Computed values

ZrIr2Zn (space group P4/mmm) | DFT-r2SCAN | EFG Vzz (Zr) 2.98 ×10²¹ V/m² | EFG asymmetry parameter η at the Zr site 0.00 | unsigned quadrupole coupling constant (QCC) of Zr 12.7 MHz | highest NQR transition frequency for Zr 3.80 MHz | EFG Vzz (Zn) -0.94 ×10²¹ V/m² | EFG asymmetry parameter η at the Zn site 0.00
Na2Zn3(SeO3)4·2H2O (space group C2/c, No. 15) | r2SCAN+rVV10 | EFG Vzz (Na) 0.75 ×10²¹ V/m² | EFG asymmetry parameter η at the Na site 0.32 | unsigned quadrupole coupling constant (QCC) of Na 1.90 MHz | highest NQR transition frequency for Na 0.964 MHz
SrIr3Ge7 (space group R-3c, No. 167) | DFT-r2SCAN | EFG Vzz (Sr) 3.61 ×10²¹ V/m² | EFG asymmetry parameter η at the Sr site 0.00 | unsigned quadrupole coupling constant (QCC) of Sr 26.6 MHz | highest NQR transition frequency for Sr 4.44 MHz
BaSrMgTaO6 (space group F-43m, No. 216) | DFT-r2SCAN | EFG Vzz (Ba) 0.00 ×10²¹ V/m² | EFG Vzz (Sr) 0.00 ×10²¹ V/m² | EFG Vzz (Mg) 0.00 ×10²¹ V/m² | EFG Vzz (Ta) 0.00 ×10²¹ V/m² | EFG Vzz (O) -2.50 ×10²¹ V/m² | EFG asymmetry parameter η at the O site 0.81
Zr2CoAu (space group P4/mmm, No. 123) | DFT-r2SCAN | EFG Vzz (Zr) 1.66 ×10²¹ V/m² | EFG asymmetry parameter η at the Zr site 0.00 | unsigned quadrupole coupling constant (QCC) of Zr 7.06 MHz | highest NQR transition frequency for Zr 2.12 MHz | EFG Vzz (Co) 1.94 ×10²¹ V/m² | EFG asymmetry parameter η at the Co site 0.00
FrSnSbTe3 (space group P21/m, No. 11) | r2SCAN+rVV10 | EFG Vzz (Fr) -13.2 ×10²¹ V/m² | EFG asymmetry parameter η at the Fr site 0.90 | EFG Vzz (Sn) -9.89 ×10²¹ V/m² | EFG asymmetry parameter η at the Sn site 0.06 | EFG Vzz (Sb) -2.23 ×10²¹ V/m² | EFG asymmetry parameter η at the Sb site 0.65
PdPtAuIn (space group Pmmm) | DFT-r2SCAN | EFG Vzz (Pd) -6.81 ×10²¹ V/m² | EFG asymmetry parameter η at the Pd site 0.36 | unsigned quadrupole coupling constant (QCC) of Pd 109 MHz | highest NQR transition frequency for Pd 31.8 MHz | EFG Vzz (In) 3.62 ×10²¹ V/m² | EFG asymmetry parameter η at the In site 0.74
K3AcBr6 (space group P21/c, No. 14) | r2SCAN+rVV10 | EFG Vzz (Ac) 3.75 ×10²¹ V/m² | EFG asymmetry parameter η at the Ac site 0.49
Ac2SnAt2 (space group R-3m, No. 166) | r2SCAN+rVV10 | EFG Vzz (Ac) 3.09 ×10²¹ V/m² | EFG asymmetry parameter η at the Ac site 0.00 | EFG Vzz (Sn) 0.75 ×10²¹ V/m² | EFG asymmetry parameter η at the Sn site 0.00 | EFG Vzz (At) -1.52 ×10²¹ V/m² | EFG asymmetry parameter η at the At site 0.00
ScMg2 (space group I41/amd, No. 141) | DFT-r2SCAN | EFG Vzz (Sc) 0.92 ×10²¹ V/m² | EFG asymmetry parameter η at the Sc site 0.39 | unsigned quadrupole coupling constant (QCC) of Sc 4.87 MHz | highest NQR transition frequency for Sc 1.03 MHz
LiRa2AlS4 (space group P21/m, No. 11) | r2SCAN+rVV10 | EFG Vzz (Li) -0.086 ×10²¹ V/m² | EFG asymmetry parameter η at the Li site 0.34 | unsigned quadrupole coupling constant (QCC) of Li 0.083 MHz | highest NQR transition frequency for Li 0.042 MHz | EFG Vzz (Al) 0.33 ×10²¹ V/m² | EFG asymmetry parameter η at the Al site 0.87
La2Ni2Ga (space group Cmmm, No. 65) | DFT-r2SCAN | EFG Vzz (La) -6.76 ×10²¹ V/m² | EFG asymmetry parameter η at the La site 0.64 | unsigned quadrupole coupling constant (QCC) of La 33.7 MHz | highest NQR transition frequency for La 6.90 MHz | EFG Vzz (Ni) 6.07 ×10²¹ V/m² | EFG asymmetry parameter η at the Ni site 0.53